r²SCAN+rVV10 gives the etch step (*O)3Si(NH2) + HCl(g) → (*O)3SiCl + NH3(g) (HCl replacing NH2) on α-cristobalite SiO2(101) with 4.9 single silanols per nm² (1.63 nm² cell) (remark: this method missed its lab check on barriers; a higher saddle may lie on the way; the saddle covers only a later part of the step) an activation barrier (from the adsorbed state) of 0.77 eV. transition-state theory on PBEsol predicts that V adatom (single, isolated) on monolayer h-BN (remark: the same calculation in r2SCAN+rVV10 missed its lab check on barriers; the prefactor is assumed, and may be tenfold off) has a rate per path of hopping in the easiest direction (25 °C) of 2.1e+08 s⁻¹, a rate per path of hopping in the easiest direction (100 °C) of 2.1e+09 s⁻¹, a rate per path of hopping in the easiest direction (250 °C) of 3.1e+10 s⁻¹ and a rate per path of hopping in the easiest direction (400 °C) of 1.5e+11 s⁻¹. harmonic transition-state theory on rev-vdW-DF2 gives the elementary step HCN* → CH* + N* on the Si-terminated (101̄2) surface of TaSi₂ at a preadsorbed Si coverage of 7.9 nm⁻² (supercell area of 1.53 nm²) (remark: this method missed its lab check on clean surfaces' barriers) a log10 of the forward rate constant in s⁻¹ (200 °C) of 1.7, a log10 of the forward rate constant in s⁻¹ (300 °C) of 3.7, a log10 of the forward rate constant in s⁻¹ (400 °C) of 5.1 and a log10 of the reaction probability per collision from the gas (300 °C) of -0.8. HSE06-D3(BJ)//r²SCAN+rVV10 with a ωB97M-V cluster correction predicts that the etch step (*N)2(*NH)SiF + HF(g) + H2O(g) → (*N)2SiF2···*NH2 + H2O(g) (HF adding across the Si-N back bond (to *NH), with H2O as the proton's relay; biaxially strained by -2%) on β-Si₃N₄(0001) with 6.0 × 10¹⁴ NH₂/cm² and 6.0 × 10¹⁴ NH/cm² (cell area 1.44 nm²) (remark: r2SCAN+rVV10 missed its lab check on barriers; other bonds change too) has an activation barrier (from the adsorbed state) of 1.50 eV, a transition-state energy (relative to the separated reactants) of 0.25 eV, a reverse barrier (from an intermediate) of 0.92 eV and an overall barrier (largest rise from any state to a later one, desorption included) of 1.57 eV. HSE06 on r²SCAN geometries gives an O atom (of a hydroxyl; neighbours Ga at 1.84 Å (which has 4 O), In at 2.13 Å (6 O); H at 1.029 Å; 1.03 Å from the defect) at interstitial H (charge -1; as a hydroxyl; nearest metals Ga at 2.1 Å, Ga at 2.3 Å, In at 2.4 Å, Zn at 2.7 Å and Zn at 3.2 Å) in amorphous mixed oxide of indium, gallium and zinc in the atomic proportions 2:3:1 (remark: such values missed their lab check; a learned potential made the glass; the structure isn't a minimum in HSE06; metals trap two of the electrons, and in HSE06 such forms are almost never as stable as charge +1) a quadrupole coupling C_Q of ¹⁷O of 6.70 MHz and a field-gradient asymmetry η of 0.30. rev-vdW-DF2//r²SCAN+rVV10 gives the reaction F* + H* → HF(g) (recombinative desorption) at an adatom and the nearest rest atom (Ge-F and Ge-H) on otherwise clean silicon(111)-2×2 with adatoms (1.54 nm² supercell) (remark: not checked against measurements) a reaction energy (to the separated products) of 1.09 eV, a reaction energy (to the adsorbed products, before desorption) of 1.35 eV and a desorption energy of the gaseous product of -0.26 eV. DD-RSH-CAM predicts that the point defect Re_Cd in cubic ordered Mg₀.₇₅Cd₀.₂₅Te (P4̄3m, #215) (ordered alloy) has a highest stable charge of 2 e and a lowest stable charge of 0.00 e. HISS predicts that an O vacancy with added H near the interface of HfO2/SiO2 on Si(001) (model 2) (0.0 Å into the Si from interface 1, the upper (001) face of Si against SiO2) (remark: one site in one model; not checked against measurements) has a binding energy (positive if bound) relative to a free H atom (charge 0 before and after) of 1.47 eV, a binding energy (positive if bound) relative to a free H atom (Fermi level at the VBM of Si) of 2.52 eV, a binding energy (positive if bound) relative to a free H atom (Fermi level at mid-gap of Si) of 1.82 eV and a binding energy (positive if bound) relative to a free H atom (Fermi level at the CBM of Si) of 1.68 eV. ωB97M-V/SMD//B3LYP-D4 predicts that F⁻-mediated splitting of GeH₂(SiH₃)-SiH₃ (SiGe model cluster) at its Ge–Si bond under aqueous conditions (6 more waters included explicitly, 1 mol dm⁻³ etchant, proceeds directly with no adduct) (remark: this method missed its lab check; rough, as its top isn't a saddle; ωB97M-V's barriers for Ge and SiGe are far above those from measured etch rates) has a Gibbs energy barrier at 25 °C (largest rise from the reactants or any minimum reached first) of 161.0 kJ/mol, a log10 of the Eyring rate per bond in s⁻¹ (25 °C, 1 mol/L of etchant) of -15.4 and a log10 of the second-order Eyring rate constant per bond in L mol⁻¹ s⁻¹ (25 °C, dilute limit) of -15.4. TASK on r²SCAN geometries predicts that GaAlAs2 (P-4m2) with Mg on 6.25% of the Al sites (6.8×10²⁰ cm⁻³) (ordered alloy, periodic array of neutral dopants, at the undoped r2SCAN lattice, no spin-orbit coupling) (remark: the same calculation in HSE06 missed its lab check) has a theoretical change in the band gap on doping (between the host-like band edges) of -0.027 eV. DFT-r2SCAN gives the point defect Ir_Ga in monoclinic gallium(III) oxide (Ga site (6 × O, 1.94–2.07 Å), q = 0) (remark: such values missed their lab check, which had only other elements) an initial-state Ga 2p binding-energy shift from the perfect crystal (mean over 2 atoms 3.1 Å from the defect's centre, the lower in value of 2 sorts there) of -0.08 eV, an initial-state Ga 2p binding-energy shift from the perfect crystal (mean over 2 atoms 3.1 Å from the defect's centre, the higher in value of 2 sorts there) of 0.02 eV, an initial-state Ga 2p binding-energy shift from the perfect crystal (one atom 3.3 Å from the defect's centre) of 0.02 eV, an initial-state Ga 2p binding-energy shift from the perfect crystal (one atom 3.4 Å from the defect's centre, the lower in value of 2 sorts there) of -0.08 eV and an initial-state Ga 2p binding-energy shift from the perfect crystal (mean over 2 atoms 3.4 Å from the defect's centre, the higher in value of 2 sorts there) of -0.01 eV. rev-vdW-DF2 predicts that SiF₃ on Ru/Si-terminated CsCl-type RuSi(110) precovered with 14.4 Si atoms per square nanometre (supercell area of 0.97 nm²) has a net Bader charge on the adsorbate of -0.36 e, a work function change on adsorption of 0.81 eV and a highest harmonic wavenumber of the adsorbate of 892 cm-1. rev-vdW-DF2 on r²SCAN+rVV10 geometries gives the reaction Si-N + HBr → Si-Br + H-N of one molecule with one Si-N bond in silicon-rich hydrogenated amorphous silicon nitride (SiN:H) with 13% H (modelled as Si52N56H16) (lowest found in a search over such bonds) (remark: barely checked against measurements; the glass is a bond-switching model; probably about 0.2 eV too low, to judge by coupled cluster on molecules; the molecule may have easier ways to react; the attacked bond doesn't fully break) a transition-state energy (relative to the free gas and the empty glass) of -0.28 eV. RPBE predicts that a single Zn atom adsorbed on Al(111) (unreacted adsorbed state) (remark: the same calculation in r2SCAN+rVV10 missed its lab check) has a binding energy against the free atom (positive if bound) of 0.42 eV. transition-state theory on r²SCAN+rVV10 predicts that a single Sb atom adsorbed on Re(0001) (remark: this method missed its lab check on barriers; only a scale, as the barrier is under 3 kT) has a rate per path of hopping in the easiest direction (400 °C) of 1.1e+11 s⁻¹. r²SCAN ΔSCF on r²SCAN+rVV10 geometries predicts that a C atom (bonded to H and 2 O, and to N of the surface) of intact adsorbed HCOOH on bare GaN(101̄0) surface (surface coverage 1.01 nm⁻²) (remark: not checked against measurements; at best metastable, as a reacted form is lower) has a core-level C 1s binding-energy shift (relative to C bonded to H and 2 O in gaseous HCOOH) of -3.13 eV, an initial-state part of the C 1s shift (relative to C bonded to H and 2 O in gaseous HCOOH) of -0.49 eV and a final-state (screening) part of the C 1s shift (relative to C bonded to H and 2 O in gaseous HCOOH) of -2.64 eV. rev-vdW-DF2 gives AlHI adsorbed on the Al/Cu-terminated (001) surface of η2-CuAl, indexed with b < c < a (remark: this method missed its lab check) a formation energy (against Al(s) and HI(g)) of -1.97 eV. ωB97M-V/SMD//B3LYP-D4 predicts that Si-O scission by HF(aq) in Si(OH)₃-OTi(OH)₃ (Ti silicate cluster) (3 added explicit waters, c(etchant) = 1 mol/L, along the associative path) (remark: this method missed its lab check; the metal has fewer neighbors than in many solids, so may react far more easily than its film; the metal may hold too few waters; forms with a further bridge, which can be much lower, were left out) has a Gibbs energy barrier at 25 °C (largest rise from the reactants or any minimum reached first) of 37.9 kJ/mol and a log10 of the Eyring rate per bond in s⁻¹ (25 °C, 1 mol/L of etchant) of 6.2. B3LYP-D4/C-PCM gives the second transition state in the aqueous cleavage of the Si-O bond of Si(OH)3-OH by water (helped by acetic acid) (3 further explicit waters, etchant at 1 mol/L, associative path; at this point: Si-O breaks) a Si-O distance (bond to the leaving group) of 2.288 Å and a magnitude of the imaginary frequency of 162 cm-1. HSE06 on r²SCAN geometries gives an O atom (neighbours Ga at 1.88 Å (which has 3 O), Ga at 1.90 Å (4 O), Ga at 1.95 Å (4 O); 2.96 Å from the defect) at an O vacancy with one H 2.2 Å away (charge 0; as H on metal; the missing O was bonded to 2 In and 1 Ga; the metals nearest to the vacant site are Ga at 1.7 Å, In at 2.0 Å, In at 2.4 Å, Ga at 3.4 Å and Zn at 3.5 Å) in amorphous mixed oxide of indium, gallium and zinc in the atomic proportions 3:1:2 (remark: a learned potential made the glass; this form is never the stable one in HSE06) a net s spin on the atom (in its PAW sphere) of 0.005 electrons and a net p spin on the atom (in its PAW sphere) of 0.039 electrons. DFT-r2SCAN gives the La_Al–v_O pair in sapphire (aluminum oxide) (total magnetic moment 0 μB for q = +2 and 1 μB for q = +1, metastable configuration at q = +1) (remark: such values missed their lab check) an emission width at 0 K (electron capture at charge +2) of 0.70 eV and an emission width at 0 K (hole capture at charge +1) of 0.71 eV. r²SCAN+rVV10 predicts that polar orthorhombic (Pca21) ZrO2 with La on 6.25% of the cation sites and Nb on 6.25% of the cation sites ((001) film at +2% biaxial strain, one quasi-random Zr28La2Nb2O64 cell, uniform polarization reversal through the tetragonal structure) (remark: the tetragonal structure is no minimum here, so the path may pass by others) has a mean travel of the anions relative to the cations of 0.488 Å and an effective charge of an anion over its travel of -1.89 e. r²SCAN on HSE06 geometries gives Hf on Zr's site next to Ta on Zr's site in monoclinic ZrO2 (P21/c) (charge 0, spin 1/2, about C1 symmetry, nucleus: Zr with 7 O at 2.05 to 2.29 Å, 3.44 Å from the atom with the most spin) (remark: hardly checked against measurements for such a metal; the isotropic part is numerically unsure by about 3 MHz; the isotropic part lacks core polarization; in a test radical the isotropic part was over 25% off the all-electron value) an isotropic ⁹¹Zr hyperfine coupling a of -10.7 MHz. DD-PBE0 on HSE06 geometries predicts that the Y_Hf–Hᵢ pair in ferroelectric orthorhombic hafnia (spin-1/2 center with charge -1 and roughly C1 symmetry) (remark: this charge is never the stable one; the electron may be partly the host's own) has a net spin on all the H atoms of 0.47 electrons, a net spin on all the Hf atoms of 0.09 electrons, a net spin on all the O atoms of 0.45 electrons and a net spin on all the Y atoms of 0.00 electrons. HSE06 on r²SCAN geometries gives an O atom (bonded to 2 In and 1 Ga; 3.41 Å from the defect) at an O vacancy (charge +2; the missing O was bonded to 1 In, 1 Ga and 1 Zn; nearest metals In at 2.2 Å, Ga at 2.5 Å, Zn at 2.7 Å, Zn at 2.7 Å and In at 3.5 Å) in amorphous mixed oxide of indium, gallium and zinc in the atomic proportions 3:2:1 (remark: such values missed their lab check; a learned potential made the glass) a quadrupole coupling C_Q of ¹⁷O of 6.05 MHz. PBEsol ΔSCF on HSE06 geometries gives an O atom (bonded to 1 H at 0.97 Å, 1 Si at 1.70 Å and 1 Hf at 2.21 Å; bonded to the added H; 0.9 Å into the amorphous SiO2 from the interface) at interstitial H (charge +1; 1.7 Å into the amorphous SiO2 from the interface) in a stack of a-Hf₀.₅Zr₀.₅O₂/a-SiO₂ stack (remark: atoms' shifts narrowly missed their lab check; one small model of the interface) a core-level O 1s binding-energy shift (relative to the same atom without the defect) of 3.13 eV, an initial-state part of the O 1s shift (relative to the same atom without the defect) of 2.40 eV and a final-state (screening) part of the O 1s shift (relative to the same atom without the defect) of 0.73 eV. G0W0 from r²SCAN + r²SCAN relaxation energies gives interstitial Au in Pb2ZrTiO6 (R3m) (remark: a lower state may be missing; spin-orbit coupling matters here, and is left out; less sure for a partly filled d or f shell; the host's gap is unsure; not converged with the cell's size; not checked against measurements) a transition level above valence band (+3/+1) of 1.48 eV and a transition level above valence band (+1/-1) of 2.98 eV. optB88-vdW//rev-vdW-DF2 gives HCOOH* dissociation to COOH* + H* on F/Rh(111) with 9.9 F atoms/nm² (supercell area of 1.01 nm²) (remark: the same calculation in rev-vdW-DF2 missed its lab check on clean surfaces' barriers; the barrier may be too high, as the path starts above the reactants' lowest state; any barrier to entering the layer is left out) an energy of the transition state relative to the gas-phase reactant of -0.32 eV. optB88-vdW//rev-vdW-DF2 predicts that AlH(CH3)2 adsorbed on Al-terminated RuAl(100) precovered with 2.5 (EtCp) per nm² (1.61 nm² cell) (remark: the same calculation in rev-vdW-DF2 missed its lab check on clean surfaces; the layer rearranges into a higher form than its reference, and a lower one may exist; the search may have missed a lower arrangement of the layer) has an adsorption energy (negative if bound) of -1.25 eV. rev-vdW-DF2 gives SiH₂Cl₂(ads) → SiH₂Cl(ads) + Cl(ads) on Si-terminated NbSi₂(101̄2), N(CH₃)₂-precovered at 3.9 nm⁻² (supercell area of 1.53 nm²) (remark: not checked against measurements; an adsorbed state may be short-lived; it may split as it lands; the surface itself rearranges) a reaction energy (each species adsorbed separately) of -0.93 eV. r²SCAN+rVV10//rev-vdW-DF2 predicts that the reaction of Ni(CH₂CHCH₂)₂ vapor with 7 equiv of H₂ gas yielding solid nickel and 6 equiv of CH₄ gas (remark: this method missed its lab check, putting depositions too far uphill) has an electronic reaction energy of -8.07 eV, a reaction free energy with each gas at 1 bar (200 °C) of -6.04 eV, a reaction free energy with each gas at 1 bar (300 °C) of -5.84 eV and a reaction free energy with each gas at 1 bar (400 °C) of -5.61 eV. PBE0-D3(BJ)//ωB97X-D3(BJ) predicts that the gas-phase oxidative addition of SiH₄ to RhH(PF₃)₃ to form RhH₂(SiH₃)(PF₃)₃ (remark: the same calculation in ωB97M-V missed its lab check on transition metals' reaction enthalpies) has a reaction enthalpy at 298 K of -92.2 kJ/mol.